Ge–Ge scission by F⁻ in aqueous media (germanium modeled as the GeH₂(GeH₃)–GeH₃ cluster) (etchant 1 mol dm⁻³, 1 additional explicit solvent water, direct route with no adduct) was studied in r2SCAN-D4/SMD//B3LYP-D4 (remark: this method missed its lab check; with so few waters the barrier may be far off; ωB97M-V's barriers for Ge and SiGe are far above those from measured etch rates), where its Gibbs free energy barrier at 25 °C (largest rise from the reactants or any preceding minimum) equals 109.6 kJ/mol and its log10 of the reaction rate per bond in 1/s from the Eyring equation at 25 °C with 1 M etchant equals -6.4.

Within PBE0-D3(BJ)/SMD//B3LYP-D4, hydrolysis of the Zr–O bond in the ZrO₂ cluster model Zr(OH)₃-OZr(OH)₃ by H2O in aqueous solution (hydrolysis in pure water, 2 additional explicit water molecules) (remark: this method missed its lab check; rough, as its top isn't a saddle; the metal has fewer neighbors than in many solids, so may react far more easily than its film; the metal may hold too few waters; ωB97M-V's barriers on metals are below measured ones; forms with a further bridge, which can be much lower, were left out) is found to have a Gibbs free energy barrier at 25 °C (largest rise from the reactants or any preceding minimum) of 42.4 kJ/mol and a lg(k/s⁻¹) per bond from Eyring theory in pure H2O at 25 °C of 5.4.

Within r2SCAN-D4/SMD//B3LYP-D4, the aqueous cleavage of the Si-O bond of Si(C(CH3)3)(CH3)2-OSiH3 (a cluster model of a silylated oxide or low-k film) by F⁻ (3 further explicit waters, etchant at 1 mol/L, an alternative to the lowest path found, direct path with no adduct) (remark: this method missed its lab check) is found to have a Gibbs free energy barrier at 25 °C (largest rise from the reactants or any preceding minimum) of 109.9 kJ/mol.

Ge-H cleavage, GeH(SiH₃)₂-H cluster for SiGe, HF with H₃O⁺, aqueous (1 M pre-complexed etchant, +3 explicit H2O, direct reaction, no adduct formed) was studied in LC-ωPBE-D3(BJ)/SMD//B3LYP-D4 (remark: this method missed its lab check; ωB97M-V's barriers for Ge and SiGe are far above those from measured etch rates), where its Gibbs free energy barrier at 25 °C (largest rise from the reactants or any preceding minimum) equals 142.2 kJ/mol and its log10 of the per-bond transition state theory rate in s⁻¹ at 25 °C with 1 M preformed etchant complex equals -12.1.

Within r2SCAN-D4/SMD//B3LYP-D4, the aqueous AlCl₂(H₂O)-PH₂ + OH⁻ reaction (Al–P cleavage, AlP cluster model) (hydrolytic alternative pathway (not the lowest found), 3 added explicit waters, etchant concentration 1 M) (remark: this method missed its lab check; the metal has fewer neighbors than in many solids, so may react far more easily than its film; the metal may hold too few waters; ωB97M-V's barriers on metals are below measured ones) is found to have a Gibbs free energy barrier at 25 °C (largest rise from the reactants or any preceding minimum) of 46.1 kJ/mol.

Within PBE0-D3(BJ)/SMD//B3LYP-D4, the aqueous cleavage of the Si-C bond of SiF3-CH=CH2 (a cluster model of a low-k film, as made or after a plasma) by acid hydrolysis with H3O⁺ (3 further explicit waters, etchant at 1 mol/L, an alternative to the lowest path found, associative path) (remark: this method missed its lab check; probably too high, as the hydronium must stay beside the bond) is found to have a Gibbs free energy barrier at 25 °C (largest rise from the reactants or any preceding minimum) of 141.7 kJ/mol.

Within PBE0-D3(BJ)/SMD//B3LYP-D4, Si-N bond scission by aqueous HF in Si(NH₂)₂(OH)-NHSiH₃ (a model cluster for Si3N4) (6 added explicit waters, c(etchant) = 1 mol/L, along the associative path) (remark: this method missed its lab check; probably overstates the barrier, as another protonated group would leave first; ωB97M-V's Si-N barriers are far below those from measured etch rates) is found to have a Gibbs free energy barrier at 25 °C (largest rise from the reactants or any preceding minimum) of 41.3 kJ/mol and a log10 of the reaction rate per bond in 1/s from the Eyring equation at 25 °C with 1 M etchant of 5.6.

Within ωB97M-V/SMD//B3LYP-D4, the wet-etch step in which aqueous NH₂O⁻ breaks the Si(OH)₂-Si bond on a Si(100)-like edge of the H-capped Si10 cage (3 added explicit waters, c(etchant) = 1 mol/L, along the associative path) (remark: this method missed its lab check) is found to have a Gibbs free energy barrier at 25 °C (largest rise from the reactants or any preceding minimum) of 43.7 kJ/mol and a log10 of the reaction rate per bond in 1/s from the Eyring equation at 25 °C with 1 M etchant of 5.1.

Within LC-ωPBE-D3(BJ)/SMD//B3LYP-D4, W–O bond scission in WO₂(OH)-OWO₂OH, a molecular model of WO₃, via acidic hydrolysis with H₃O⁺ in water (explicit solvation by 4 extra waters, 1 molar etchant, hydrolytic mechanism) (remark: this method missed its lab check; the vibrations don't confirm a saddle; the metal has fewer neighbors than in many solids, so may react far more easily than its film; the metal may hold too few waters; ωB97M-V's barriers on metals are below measured ones; forms with a further bridge, which can be much lower, were left out) is found to have a Gibbs free energy barrier at 25 °C (largest rise from the reactants or any preceding minimum) of 42.0 kJ/mol and a log10 of the reaction rate per bond in 1/s from the Eyring equation at 25 °C with 1 M etchant of 5.4.

Within r2SCAN-D4/SMD//B3LYP-D4, aqueous-phase oxidation of the Si-Si bond of SiH₃-SiH₃ (Si cluster model) by H₂O₂ (alternative to the lowest reaction path found, via single-step oxidation, 6 extra explicit waters, c(etchant) = 1 mol/L) (remark: this method missed its lab check) is found to have a Gibbs free energy barrier at 25 °C (largest rise from the reactants or any preceding minimum) of 75.2 kJ/mol.

Within r2SCAN-D4/SMD//B3LYP-D4, the aqueous cleavage of the Zn-O bond of Zn(OH)(H2O)2-OSn(OH)3 (a cluster model of an oxide of In, Ga, Zn or Sn, such as IGZO or ITO) by OH⁻ (3 further explicit waters, etchant at 1 mol/L, hydrolysis) (remark: this method missed its lab check; the metal has fewer neighbors than in many solids, so may react far more easily than its film; the metal may hold too few waters; ωB97M-V's barriers on metals are below measured ones; forms with a further bridge, which can be much lower, were left out) is found to have a Gibbs free energy barrier at 25 °C (largest rise from the reactants or any preceding minimum) of 39.0 kJ/mol and a log10 of the reaction rate per bond in 1/s from the Eyring equation at 25 °C with 1 M etchant of 6.0.

the aqueous cleavage of the Si-Si bond of SiH(OSiH3)(SiH3)-SiH3 (a cluster model of silicon's native oxide) by HF with H3O⁺ (1 M pre-complexed etchant, +3 explicit H2O, direct reaction, no adduct formed) was studied in ωB97M-V/C-PCM//B3LYP-D4 (remark: this method missed its lab check), where its Gibbs free energy barrier at 25 °C (largest rise from the reactants or any preceding minimum) equals 158.1 kJ/mol and its log10 of the per-bond transition state theory rate in s⁻¹ at 25 °C with 1 M preformed etchant complex equals -14.9.

H₃PO₄-assisted hydrolysis of the Si–N bond in the SiBN cluster model Si(NH₂)₃-NHBH₂ in aqueous solution (3 added explicit waters, c(etchant) = 1 mol/L, along the associative path) was studied in r2SCAN-D4/SMD//B3LYP-D4 (remark: this method missed its lab check; probably overstates the barrier, as another protonated group would leave first; ωB97M-V's Si-N barriers are far below those from measured etch rates), where its maximum Gibbs energy rise from the reactants or any on- or off-path minimum to a later transition state at 25 °C equals 94.3 kJ/mol and its log10 of the reaction rate per bond in 1/s from the Eyring equation at 25 °C with 1 M etchant equals -3.7.

Within PBE0-D3(BJ)/SMD//B3LYP-D4, the Si-Si bond oxidation of SiH(OSiH₃)₂-SiH₃ (cluster model of silicon's native oxide) by H₂O₂ with HF in aqueous solution (3 extra waters included explicitly, relative to the preassociated etchant at 1 M, single-step oxidation path) (remark: this method missed its lab check) is found to have a Gibbs free energy barrier at 25 °C (largest rise from the reactants or any preceding minimum) of 95.3 kJ/mol and a log10 of the per-bond transition state theory rate in s⁻¹ at 25 °C with 1 M preformed etchant complex of -3.9.

Within LC-ωPBE-D3(BJ)/SMD//B3LYP-D4, the aqueous cleavage of the Si-O bond of Si(NH2)(OH)2-OSiH3 (a cluster model of silicon oxynitride) by OH⁻ with N(CH3)4⁺ (3 further explicit waters, etchant at 1 mol/L, its parts already together, associative path) (remark: this method missed its lab check) is found to have a Gibbs free energy barrier at 25 °C (largest rise from the reactants or any preceding minimum) of 54.2 kJ/mol and a log10 of the per-bond transition state theory rate in s⁻¹ at 25 °C with 1 M preformed etchant complex of 3.3.

Within LC-ωPBE-D3(BJ)/SMD//B3LYP-D4, the aqueous reaction of water with SiF₃-N(SiH₃)₂ (a model cluster for silicon nitride) that breaks the Si–N bond with the help of H₂PO₄⁻ (3 added explicit waters, c(etchant) = 1 mol/L, along the associative path) (remark: this method missed its lab check; another of the molecules may react from a side branch more easily; another path, with a much lower barrier, may be taken instead; ωB97M-V's Si-N barriers are far below those from measured etch rates) is found to have a Gibbs free energy barrier at 25 °C (largest rise from the reactants or any preceding minimum) of 45.0 kJ/mol and a log10 of the reaction rate per bond in 1/s from the Eyring equation at 25 °C with 1 M etchant of 4.9.